DD-PBE0 on HSE06 geometries gives In on Hf's site in HfO2 [Pca21] (charge -2, spin 1/2, about C1 symmetry, nucleus: O with 2 Hf at 2.03 Å and 1 In at 2.15 Å, 2.15 Å from the atom with the most spin) (remark: this charge is never the stable one; the electron may be partly the host's own) an isotropic ¹⁷O hyperfine coupling a of -109 MHz, an axial ¹⁷O hyperfine coupling b (A∥ = a + 2b) of -8.69 MHz, a quadrupole coupling eQVzz/h of ¹⁷O of 1.77 MHz and a net spin on the atom (in its Voronoi cell) of 0.070 electrons.
rev-vdW-DF2 on r²SCAN+rVV10 geometries predicts that the reaction Ge-Se + HF → Ge-F + H-Se of one molecule with one Ge-Se bond in amorphous GeSe2 (at one 2.38 Å bond picked as typical, with the attacked Ge bonded to 4 Se, and the leaving Se to 2 Ge at an angle of 80° to the bond) (remark: barely checked against measurements; a learned potential made the glass; probably about 0.2 eV too low, to judge by coupled cluster on molecules) has a transition-state energy (relative to the free gas and the empty glass) of 0.89 eV and an activation barrier (from the molecule's lowest state beside the bond) of 1.22 eV.
PBE0-D3(BJ)//ωB97X-D3(BJ) gives the gas-phase dissociation TePhCl → TePh + Cl (remark: not checked against measurements) a bond dissociation energy at 0 K of 2.58 eV.
RPBE//r²SCAN+rVV10 gives the reaction SiH3CH3(g) → SiH3* + CH3* (dissociative adsorption; SiH3 goes to the Ge rest atom and CH3 to the Ge adatom) at an adatom and the nearest rest atom (bare Ge and bare Ge) on clean Ge(111)-2×2 with adatoms (1.66 nm² cell) (remark: not checked against measurements) an adsorption energy before reaction (negative if bound) of 0.19 eV and a reaction energy (from the separated reactants to the product) of -0.16 eV.
HSE06 on r²SCAN+rVV10 geometries predicts that Y-doped ferroelectric HfO₂ (Pca21, 12.5% cation substitution, 3.12% of O sites vacant for charge compensation) with dopants filling adjacent (001) cation planes one after another (Hf₂₈Y₄O₆₂ cell at its equilibrium lattice parameters) (remark: not checked against measurements; a more distorted form of the stress-free polar phase is lower) has a calculated band gap (counting any defect levels) of 5.00 eV.
ωB97M-V//ωB97X-D3(BJ) (ωB97X-V for some structures) gives the oxidative addition Ru(C₆H₆)(g) + CH₄(g) → RuH(C₆H₆)(CH₃)(g) (remark: this method missed its lab check on transition metals' reaction enthalpies) a reaction enthalpy at 298 K of -67.8 kJ/mol, a Gibbs energy of reaction at 100 °C and 1 bar of -18.5 kJ/mol, a Gibbs energy of reaction at 200 °C and 1 bar of -5.0 kJ/mol, a Gibbs energy of reaction at 300 °C and 1 bar of 8.2 kJ/mol and a Gibbs energy of reaction at 400 °C and 1 bar of 21.3 kJ/mol.
HSEsol predicts that a Zn_Al-F_O pair in corundum (alumina) (ground-state structure at each charge state q) (remark: not checked against measurements) has a relaxation volume (charge 0) of 5.6 Å³, a slope of the formation energy with tensile biaxial strain in the (001) plane (charge 0) of -158 meV/%, a slope of the formation energy with tensile strain under uniaxial stress along [100] (charge 0, minimum over orientations) of -75 meV/% and a slope of the formation energy with tensile strain under uniaxial stress along [100] (charge 0, maximum over orientations) of -42 meV/%.
HSE06 ΔSCF on r²SCAN geometries predicts that a Ga atom (with a share of the trapped electrons; neighbours O at 1.88, 1.95 and 1.97 Å; nearest metal Ga at 2.42 Å; 1.38 Å from the defect) at an O vacancy with one H 2.1 Å away (charge -1; as H on metal; the missing O was bonded to 3 Ga; the metals nearest to the vacant site are Ga at 1.4 Å, Ga at 1.6 Å, Ga at 2.2 Å, Ga at 3.2 Å and Ga at 3.6 Å) in amorphous Ga2O3 (remark: not checked against measurements; a learned potential made the glass; metals trap two of the electrons; without the cell's charged background, about 0.2 eV higher per unit of positive charge) has a core-level Ga 2p binding-energy shift (relative to its element's mean in the defect-free film) of -0.26 eV.
r²SCAN predicts that an O atom (bonded to 3 In; 2.75 Å from the defect) at interstitial H (charge -1; as a hydroxyl; nearest metals Zn at 2.6 Å, In at 2.6 Å, In at 2.7 Å, In at 2.8 Å and In at 2.8 Å) in amorphous indium zinc oxide with an atomic In:Zn ratio of 5:1 (remark: not checked against measurements; a learned potential made the glass; it may ionize in a larger cell; metals trap two of the electrons, and in HSE06 such forms are almost never as stable as charge +1; includes a lasting rearrangement of the glass; without the cell's charged background, about 0.2 eV higher per unit of positive charge; with the core hole its sign may differ) has an initial-state O 1s binding-energy shift (relative to its element's mean in the defect-free film) of -0.90 eV and an initial-state O 1s binding-energy shift (relative to the same atom without the defect) of -0.16 eV.
RPBE on r²SCAN geometries gives vacancy-mediated Be diffusion in AlNTi₂ [P6₃/mmc] (occupying the Al lattice site, associated with a missing Al atom) (remark: not checked against measurements) a solute-vacancy binding energy (positive if they attract) of -0.04 eV.
HSE06 gives the Si dangling bond backed by N_2O, with added H, in the interface region of Si₂N₂O on a Si(001) substrate (3.4 Å into the a-Si₂N₂O from interface 2) (remark: one site in one model) a net spin moment (charge state 0) of 0.00 μB.
rev-vdW-DF2 predicts that SiH₃Cl* dissociation into SiH₃* and Cl* on Si-terminated Mo₃Si(110) with 5.9 preadsorbed I atoms per nm² (supercell area of 1.35 nm²) (remark: this method missed its lab check on clean surfaces' barriers; an adsorbed state may be short-lived) has a reverse activation barrier from the separately adsorbed products of 0.26 eV.
r²SCAN+rVV10 gives the etch step (*Si)3Si(CH3) + H2O(g) → (*Si)2Si(CH3)(OH) + *SiH (H2O breaking the Si-Si back bond) on H-terminated Si(111) (one H per surface Si atom) (cell area 1.15 nm²) (remark: this method missed its lab check on barriers) an activation barrier (from the adsorbed state) of 2.05 eV, a transition-state energy (relative to the separated reactants) of 1.92 eV and a reverse barrier of 1.68 eV.
PBEsol with a finer k-mesh on r²SCAN+rVV10 geometries predicts that a shorted metal-ferroelectric-metal structure of Pca2_1 Hf₀.₅Zr₀.₅O₂(001) with W(110) as top and bottom electrodes (8 cation planes thick, ordered alloy, bcc W strained to fit the film, abrupt single-domain model, polarization counted from cubic fluorite, with V in place of all the outermost cations and 1/2 O added for each outermost cation at its top interface, polarized toward the top interface) (remark: the same calculation in HSE06 missed its lab check; sensitive to spin) has an electron barrier (interface that the polarization points away from) of 1.35 eV, an electron barrier (interface that the polarization points toward) of 2.19 eV, a hole barrier (interface that the polarization points away from) of 2.71 eV and a hole barrier (interface that the polarization points toward) of 1.88 eV.
r²SCAN gives a Ga atom (bonded to 4 O; to 5 O without the defect; 2.41 Å from the defect) at an O vacancy (charge +2; the missing O was bonded to 3 Ga; nearest metals Ga at 2.2 Å, Ga at 2.4 Å, Ga at 2.5 Å, Ga at 2.5 Å and Ga at 2.8 Å) in amorphous gallium zinc oxide with an atomic Ga:Zn ratio of 5:1 (remark: not checked against measurements; a learned potential made the glass; includes a lasting rearrangement of the glass; without the cell's charged background, about 0.2 eV higher per unit of positive charge; with the core hole its sign may differ) an initial-state Ga 1s binding-energy shift (relative to its element's mean in the defect-free film) of 0.16 eV and an initial-state Ga 1s binding-energy shift (relative to the same atom without the defect) of 0.04 eV.
HSE06 ΔSCF on r²SCAN geometries predicts that a Ga atom (with a share of the trapped electrons; neighbours O at 1.88, 1.89, 2.12 and 2.14 Å; nearest metal In at 2.71 Å; 1.95 Å from the defect) at an O vacancy (charge 0; the missing O was bonded to 2 In and 2 Ga; nearest metals In at 1.9 Å, Ga at 1.9 Å, Ga at 2.4 Å, In at 2.4 Å and In at 3.6 Å) in amorphous oxide with a metal composition of In:Ga:Zn = 2:3:1 (remark: not checked against measurements; a learned potential made the glass) has a core-level Ga 2p binding-energy shift (relative to its element's mean in the defect-free film) of -0.29 eV.